[DFT-PBEsol] ordered Hf₀.₇₅Zr₀.₂₅IrSb (space group P-42m): volume per atom = 21.1 Å^3/atom
[DFT-PBEsol] Fe₃RhPd₂ (space group Cmmm), (100) face, 5.7 Å thick: work function Φ = 4.80 eV
[DFT-PBEsol] Ru₃Co₂Ni₂ (space group R-3m), (0001) face, 14.3 Å thick: magnetic moment per atom = 0.32 μB/atom
[DFT-PBEsol] TlMnAlF₆ (space group P312): maximum local spin moment = 4.353 Bohr magnetons
[DFT-r2SCAN] V2Cr2GaSe8 (space group Imm2), neutral Cr vacancy, 26-atom cell: mean outward relaxation of the nearest neighbours around the defect = 0.023 Å, greatest distance moved by any host atom = 0.183 Å
[DFT-HSE06] BaMnP (space group P4/nmm): calculated E_gap = 0.00 eV
[DFT-r2SCAN] Cs₂BiF₆ (space group P-3m1), (10-10) face, 11.2 Å thick (remark: doubtful: the average over energy may be far from the value at the Fermi level itself, and can even change the other way): DOS within ~0.2 eV of EF = 0.561 states/eV per atom
[HISS] ordered Sc₀.₅In₀.₂₅Al₀.₂₅N (space group P4/mmm), neutral Sc vacancy (VSc), 32 atoms per supercell (remark: doubtful: the moment doesn't fit the electron count, so bands are partly filled on this k-mesh): calculated largest gap near EF = 0.761 eV, calculated energy gap between occupied and unoccupied states = 0.000 eV, M_tot per cell = 2.5 Bohr magnetons, maximum local spin moment = 0.696 Bohr magnetons
[vdW-DF-C09] KMnF₂Cl₂ (space group C2/m) (remark: not the ground state): maximum local spin moment = 3.594 Bohr magnetons
[DFT-HSE06] Y₂Pt₂Sn (space group P4/mbm): calculated E_gap = 0.00 eV
[HISS+SOC] HfNb₂Si₂ (space group P4/mbm), (100) face, 13.6 Å thick (remark: doubtful: it includes the strain energy of another functional's geometry): γ_surf = 3.02 J/m²
[DFT-r2SCAN] Y₂ZrAs₃ (space group I4/mmm): volume per atom = 23.0 Å^3/atom